Q: What does RPBE on r²SCAN+rVV10 geometries give for single Zn atom on free-standing ML 1H-WS₂ with an in-plane S divacancy, both vacancies in the top face at adjacent sites (remark: the same calculation in r2SCAN+rVV10 missed its lab check)?
A: The binding energy (at its deepest site, against the free atom, positive if bound) is -0.40 eV, the energy relative to the free atom (at the transition state for passing through) is 4.40 eV, the energy relative to an adatom on the pristine sheet (at its deepest site) is 0.28 eV and the energy relative to an adatom on the pristine sheet (at the transition state for passing through) is 4.27 eV.

Task: estimate the HSE06 result for the nitrogen-on-oxygen substitutional defect in In₂O₃ (amorphous) (on a threefold-coordinated O site with In neighbors at 2.07, 2.08 and 2.14 Å in the pristine host) (remark: a learned potential made the glass; not checked against measurements, and a related check on crystals missed; a single hole may be bound too weakly; one site in one model).
Answer: transition level below conduction band (+1/0) 0.48 eV, transition level below conduction band (0/-1) -0.06 eV, transition level above valence band (+1/0) 1.56 eV and transition level above valence band (0/-1) 2.10 eV

Task: estimate the RPBE//rev-vdW-DF2 result for the reaction Hdmpd* → dmpd* + H* on Ru(10-11) (Hdmpd: 2,4-dimethyl-1,3-pentadiene, dmpd: 2,4-dimethylpentadienyl) (remark: not checked against measurements).
Answer: reaction energy (each species adsorbed separately) -0.35 eV

Q: What does r²SCAN ΔSCF on r²SCAN+rVV10 geometries give for a Zr atom (in C9H17N2O3Zr; bonded to 2 N and 3 C, and to 2 O of the surface) of the adsorbed product of the step O-Zr(C5H5)(NMe2)2* + O3 → O-Zr(NMe2)2(C5H5O3)* (earlier: ZrCp(NMe2)3 binds at O-H and loses NMe2 as HNMe2) on hydroxylated m-ZrO₂(1̄11) at a bridging OH coverage of 4.5 nm⁻² (adsorbed at an areal density of 0.75/nm²) (remark: its lab check passed, but had no case like this; its calibration, in a metal, may not carry over; the product may have lower forms; less sure for a transition metal in a compound)?
A: The core-level Zr 3d5/2 binding energy (from the vacuum level of the adsorbate-free surface, calibrated to one measured line) is 185.32 eV.

Q: What does harmonic transition-state theory on RPBE//rev-vdW-DF2 give for the reaction Rh(acac)3* → Rh(acac)2* + acac* on Rh(111) precovered with 3.8 NH per nm² (1.57 nm² cell, acac: acetylacetonate) (remark: any barrier to entering the layer is left out; only an estimate, as no saddle converged; may be too fast, as any rise to the separated fragments isn't counted)?
A: The log10 of the reaction probability per collision from the gas (300 °C, if the layer doesn't block it) is -42.4.

Q: What does a collision-limit estimate on r²SCAN-D4//PBE0-D3(BJ) give for the gas-phase reaction ZrCl4(NH2Me) → ZrCl4 + MeNH2 (remark: not checked against measurements)?
A: The log10 of an upper bound on the high-pressure rate constant in s⁻¹ (200 °C) is 6.6, the log10 of an upper bound on the high-pressure rate constant in s⁻¹ (300 °C) is 8.5 and the log10 of an upper bound on the high-pressure rate constant in s⁻¹ (400 °C) is 9.8.

Q: What does HSE06 give for indium interstitial migration in baddeleyite-type HfO₂ (path: the lowest for long-range travel within one plane, charge +3) (remark: a rival form or path lies close; not checked against measurements)?
A: The lowest principal value of the saddle's elastic dipole less the ground state's orientation average (positive if it expands the crystal) is 2.9 eV, the middle principal value of the saddle's elastic dipole less the ground state's orientation average (positive if it expands the crystal) is 9.7 eV and the highest principal value of the saddle's elastic dipole less the ground state's orientation average (positive if it expands the crystal) is 20.1 eV.

Task: estimate the RPBE on r²SCAN geometries result for Cu migration by the vacancy mechanism in Ta4N3 in I4/mmm (an ordered alloy, on Ta's site, paired with a vacancy of Ta) (remark: not checked against measurements; activation energies built on it missed their lab check).
Answer: migration barrier (within the (001) plane) 4.09 eV, upper bound on the migration barrier (in all three dimensions) 4.54 eV and top of the highest hop in which the guest moves (above the lowest guest-vacancy pair) 1.11 eV

Q: What does TASK on r²SCAN geometries give for heavily Al-doped 4H-SiC (P6_3mc) with 2.78% substitution on the C sublattice (1.3×10²¹ cm⁻³) (neutral dopant in a periodic supercell, quasi-cubic site with 4 Si neighbors, undoped r2SCAN lattice parameters, 3m site symmetry, without SOC) (remark: not checked against measurements; another form is close in energy, and other methods may prefer it)?
A: The calculated mean energy of the third-lowest minority-spin impurity band in the gap (above the valence band edge) is 1.87 eV, the calculated bottom of the third-lowest minority-spin impurity band in the gap (above the valence band edge) is 1.56 eV, the calculated top of the third-lowest minority-spin impurity band in the gap (above the valence band edge) is 2.11 eV, the filling of the third-lowest minority-spin impurity band in the gap is 19 %, the share on Al of the third-lowest minority-spin impurity band in the gap is 20 % and the share on Al's neighbors of the third-lowest minority-spin impurity band in the gap is 32 %.

Task: estimate the a collision-limit estimate on r²SCAN-D4//PBE0-D3(BJ) result for the gas-phase reaction PdMe2(cod) → PdMe2 + cod (cod: 1,5-cyclooctadiene) (remark: not checked against measurements).
Answer: log10 of an upper bound on the high-pressure rate constant in s⁻¹ (200 °C) 0.4, log10 of an upper bound on the high-pressure rate constant in s⁻¹ (300 °C) 3.8 and log10 of an upper bound on the high-pressure rate constant in s⁻¹ (400 °C) 6.1

Task: estimate the r²SCAN-D4//ωB97X-D3(BJ) result for the gas-phase dissociative electron attachment e⁻ + YCl2(OEt) → YCl(OEt) + Cl⁻ (remark: not checked against measurements).
Answer: thermochemical threshold energy at 0 K 1.71 eV

Q: What does r²SCAN+rVV10 give for an isolated slab with 5 metal-atom layers built from bulk ferroelectric Pca21 Hf₀.₅Zr₀.₅O₂ in the (111) orientation (c as the polar axis, Hf and Zr alternating plane by plane, 45 Å² slab cell with 1 × (F replacing O on its negative face plus F⁻ added on its positive face)) (remark: not checked against measurements)?
A: The surface energy (mean of both faces, relative to the crystal and free HF and H2O at 0 K) is 1.06 J/m2, the energy relative to the bulk monoclinic (P21/c) phase and free HF and H2O at 0 K is 337.9 meV per cation, the energy of the crystal that it was cut from relative to the bulk monoclinic (P21/c) phase is 38.7 meV per cation, the energy change from the bare film (per pair of charges put on the faces, taking up HF and giving off H2O, negative if favorable) is -3.433 eV, the vacuum level at the polarization's positive face minus that at its negative face is 0.49 eV and the change in ionisation energy from the bare film (from the bulk band edge, mean of both faces) is 0.12 eV.

Task: estimate the optB88-vdW//rev-vdW-DF2 result for BH₂OC(CH₃)(CHC(CH₃)(O))(a) → BHOC(CH₃)(CHC(CH₃)(O))(a) + H(a) on molybdenum(110) (remark: the same calculation in rev-vdW-DF2 missed its lab check).
Answer: activation barrier from the adsorbed reactant 0.31 eV and energy of the transition state relative to the gas-phase reactant -2.91 eV

Task: estimate the r²SCAN+rVV10 result for atomic Cl adsorbed on bare Re(0001) (coverage 0.95 per nm²).
Answer: deformation energy of the surface 0.14 eV, interaction energy of the deformed adsorbate and surface -4.27 eV, nonlocal dispersion term of the adsorption energy -0.21 eV, zero-point energy change on adsorption 0.03 eV and highest harmonic wavenumber of the adsorbate 266 cm-1

Q: What does r²SCAN give for a peroxide O-O dimer (self-trapped holes, defect charge +2) in amorphous In-Zn-O (1:3 In:Zn) (on atoms within a few Å of an O site at the VBM, initially bonded to Zn (1.93 Å), Zn (2.03 Å) and In (2.09 Å)) (remark: a learned potential made the glass; not checked against measurements, and a related check on crystals missed; a single hole may be bound too weakly; one site in one model)?
A: The effective correlation energy U is -0.04 eV.

Q: What does HSE06-D3(BJ) on r²SCAN+rVV10 geometries give for one Ne atom on free-standing pristine monolayer 1T-PtSe2 (transition-state structure for through-plane transport) (remark: bonds of the sheet break open)?
A: The calculated gap between the filled and empty levels at Γ (in a periodic sheet of 48 atoms) is 0.99 eV.

Q: What does r²SCAN+rVV10 give for an O atom (bonded to C and Si; one of 3 alike) of intact adsorbed Si(OEt)4 on bare, unpassivated (0001) surface of the α polymorph of Al₂O₃ (adsorbed at an areal density of 0.73/nm²)?
A: The bond length O-C is 1.44 Å, the bond length O-Si is 1.61 Å and the height above the adsorbate-free surface's top heavy atom is 3.0 Å.

Q: What does scalar-relativistic PBE0 give for a pair of neutral B and K atoms in vacuum (lowest state found, E(AB) − E(A) − E(B)) (remark: not checked against measurements)?
A: The interaction energy (0.7 Å apart) is 115.6 eV, the interaction energy (0.8 Å apart) is 72.53 eV, the interaction energy (0.9 Å apart) is 45.24 eV, the interaction energy (1 Å apart) is 28.53 eV, the interaction energy (1.1 Å apart) is 18.42 eV and the interaction energy (1.2 Å apart) is 12.29 eV.

Q: What does r²SCAN+rVV10 give for In_3 supported on single-layer h-BN (no reaction with the surface) (remark: this method missed its lab check)?
A: The energy of the heaped or upright form less the flat-lying form is 0.12 eV.

Task: estimate the r²SCAN result for InAs in F-43m (in tension along [111], other stresses relaxed).
Answer: true tensile stress (at 15% tensile strain) 10.3 GPa, true tensile stress (at 16.4% tensile strain) 10.4 GPa, true tensile stress (at 17.5% tensile strain) 10.4 GPa, true tensile stress (at 18.8% tensile strain) 10.1 GPa and true tensile stress (at 20% tensile strain) 9.56 GPa

Q: What does r²SCAN+rVV10 give for α-PbO2-type TiO2 with 2 Sr for Ti and 2 O vacancies in 8 formula units (lowest-energy configuration found, zero stress, space group P1) (remark: not checked against measurements; the α-PbO2-type cell is probably only metastable; the α-PbO2-type cell is partly reconstructed; the α-PbO2-type cell's phonons weren't tested)?
A: The mean bond length of Ti is 1.882 Å, the effective coordination number of Ti is 4.6, the mean bond length of Sr is 2.525 Å and the effective coordination number of Sr is 6.7.

Q: What does r²SCAN-D4//ωB97X-D3(BJ) give for NCO⁻ formation from BH₂(NCO) by gas-phase DEA with loss of neutral BH₂ (remark: not checked against measurements)?
A: The thermochemical threshold energy at 0 K is 2.38 eV.

Q: What does r²SCAN on HSE06 geometries give for a hydrogen–vacancy defect pair (Hᵢ–V_Zn) in InGaZnO₄ in P2/m (Ga and Zn ordered in rows, charge 0, spin 1/2, about C1 symmetry, nucleus: Ga with 4 O at 1.82 to 1.88 Å, 2.69 Å from the atom with the most spin) (remark: this charge is never the stable one)?
A: The net spin on the atom (in its Voronoi cell) is -0.005 electrons.

Q: What does r²SCAN give for a free-standing 0.62 nm thick (111) film of Cu in Fm3̄m (number of atomic layers N = 3)?
A: The density of states at the Fermi level is 0.354 states/(eV atom).

Task: estimate the r²SCAN+rVV10 result for the etch step (*Si)2(*SiH)Si(OH) + HCl(g) → (*Si)2SiCl(OH) + *SiH2 (HCl breaking the Si-Si dimer bond) on OH,H-co-terminated Si(100)-(2×1), one OH and one H per dimer, with same-side placement of every OH in the row (periodic surface cell, 1.18 nm² in area).
Answer: zero-point correction to the activation barrier (from the adsorbed state) -0.08 eV, zero-point correction to the transition-state energy (relative to the separated reactants) -0.02 eV, zero-point correction to the adsorption energy before reaction 0.06 eV and zero-point correction to the reaction energy (from the separated reactants to the product) 0.07 eV

Q: What does rev-vdW-DF2 give for a lone H adatom on free-standing phosphorene-like (puckered) monolayer SnS (remark: such values missed their lab check)?
A: The transition level above valence band (+1/-1) is 0.93 eV, the transition level below conduction band (+1/-1) is 0.58 eV and the transition level relative to the vacuum level (+1/-1) is -3.87 eV.

Task: estimate the B2GP-PLYP-D3(BJ)//ωB97X-D3(BJ) result for the gas-phase dissociative ionization e⁻ + HfCp2Cl2 → HfCpCl2 + Cp⁺ + 2 e⁻ (remark: not checked against measurements).
Answer: thermochemical threshold energy at 0 K 12.36 eV

Task: estimate the TASK result for V_O + 2 H near the a-Al₂O₃/a-InGaZn₄O₇ interface (0.7 Å from interface 1 on the amorphous Al₂O₃ side) (remark: one site in one model; the passivant doesn't stay bonded at the defect; includes a wider rearrangement of the stack; the same calculation in HSE06 missed its lab check).
Answer: transition level above valence band of amorphous InGaZn4O7 (+4/+2) 1.63 eV

Task: estimate the HSE06 (partly with r²SCAN force constants) + T-matrix and Boltzmann transport result for aluminum-site carbon in zinc-blende AlP in F4̄3m (+1 charge state, 1 × 10²⁰ defects per cm³, excluding phonon scattering by free carriers) (remark: the same calculation in r2SCAN missed its lab check on dopants that give free carriers; the defect's scattering is probably a little low).
Answer: mean phonon-defect scattering rate (1 THz) 0.065 ns⁻¹, mean phonon-defect scattering rate (1.5 THz) 0.40 ns⁻¹, mean phonon-defect scattering rate (2 THz) 1.7 ns⁻¹, mean phonon-defect scattering rate (3 THz) 17 ns⁻¹, mean phonon-defect scattering rate (4 THz) 73 ns⁻¹ and mean phonon-defect scattering rate (6 THz) 130 ns⁻¹

Task: estimate the PBEsol on HSE06 geometries result for silicon-site lead in quartz (SiO₂) in P3₂21 (charge +1, spin 1/2, about C1 symmetry, nucleus: Si with 4 O at 1.60 to 1.64 Å, 3.79 Å from the atom with the most spin) (remark: HSE06, which gave the structure, may spread the hole too far; the isotropic part lacks core polarization).
Answer: isotropic ²⁹Si hyperfine coupling a 4.77 MHz and axial ²⁹Si hyperfine coupling b (A∥ = a + 2b) -0.30 MHz

Task: estimate the rev-vdW-DF2 result for single-layer GaSe covered by an antiparallel SnSe₂ monolayer in the AbbA BaC arrangement (stacking listed bottom to top, anions in uppercase, layers strained to a common in-plane lattice constant) (remark: not checked against measurements).
Answer: electrostatic potential step (vacuum above minus below) -103.8 mV, interlayer shear mode of rigid layers 13.4 cm-1 and interlayer breathing mode of rigid layers 25.9 cm-1

Q: What does PBE0-D3(BJ)//ωB97X-D3(BJ) give for the gas-phase dissociative electron attachment e⁻ + TiCl3(NMe2) → TiCl3⁻ + NMe2 (remark: not checked against measurements)?
A: The thermochemical threshold energy at 0 K is 0.96 eV.